Simulation summary

| compound | symmetry | system | method | remark | result |
|---|---|---|---|---|---|
| MgZnO2 | P3m1 | Ag substituting for Mg (site 2 of 3), 1 in 9 | HSE06 | - | calculated HOMO-LUMO energy gap ΔE$_{HL}$ 1.160 eV; net spin magnetization integrated over the cell 1 μ_B; highest spin magnetic moment among all atomic sites 0.423 μ_B |
| stannite-type Cu$_{2}$CdSnS$_{4}$ | - | Te atom occupying a Cu lattice site, on 1 of 8 sublattice sites | r2SCAN+rVV10 | doubtful: the moment doesn't fit the electron count, so bands are partly filled on this k-mesh | calculated HOMO-LUMO energy gap ΔE$_{HL}$ 0.000 eV |
| Ag$_{2}$CdGeSe$_{2}$Te$_{2}$ | C2 | Pb atom occupying an Ag lattice site, on 1 of 8 sublattice sites | PBEsol | - | calculated HOMO-LUMO energy gap ΔE$_{HL}$ 0.000 eV |
| ordered In$_{0.625}$Ga$_{0.375}$As | Pm | neutral native In interstitial, 32 atoms/cell | HSE06 | - | calculated HOMO-LUMO energy gap ΔE$_{HL}$ 0.000 eV |
| ordered GaAs$_{0.8}$Sb$_{0.2}$ | Cm | - | vdW-DF | - | calculated HOMO-LUMO energy gap ΔE$_{HL}$ 0.000 eV |
| Hg$_{3}$Zn$_{5}$S$_{6}$Se$_{2}$ | P3m1 | neutral missing Hg atom (site 1 of 3), 48 atoms/cell | r2SCAN | - | calculated HOMO-LUMO energy gap ΔE$_{HL}$ 0.000 eV |
| Rb$_{2}$Ag$_{2}$GeS$_{4}$ | C2/c | P atom occupying a S lattice site (site 2 of 2), on 1 of 16 sublattice sites | HSE12 | - | calculated HOMO-LUMO energy gap ΔE$_{HL}$ 1.657 eV; net spin magnetization integrated over the cell 1 μ_B; highest spin magnetic moment among all atomic sites 0.363 μ_B |
| MgB$_{4}$ | Pnma | S atom occupying a B lattice site (6-fold site), on 1 of 32 sublattice sites | HSE06 | - | calculated HOMO-LUMO energy gap ΔE$_{HL}$ 0.000 eV |
| Na2ThF6 | P-31m | neutral Na vacancy, 27-atom cell | PBEsol0 | - | calculated HOMO-LUMO energy gap ΔE$_{HL}$ 0.000 eV; net spin magnetization integrated over the cell 1 μ_B; highest spin magnetic moment among all atomic sites 0.080 μ_B |
| ordered PtS$_{0.5}$Se$_{0.5}$ | P$\bar{4}$m2 | Sb atom occupying a S lattice site, on 1 of 8 sublattice sites | vdW-DF2 | - | calculated HOMO-LUMO energy gap ΔE$_{HL}$ 0.000 eV |
| Ga$_{4}$Al$_{6}$P$_{5}$Sb$_{5}$ | P1 | neutral missing Sb atom (site 3 of 5), 40 atoms/cell | HSE06 | - | calculated HOMO-LUMO energy gap ΔE$_{HL}$ 0.000 eV; highest spin magnetic moment among all atomic sites 0.081 μ_B |
| β-HgS | - | Zn atom occupying a Hg lattice site, 3.7% Zn-doped | PBEsol | - | calculated HOMO-LUMO energy gap ΔE$_{HL}$ 0.000 eV |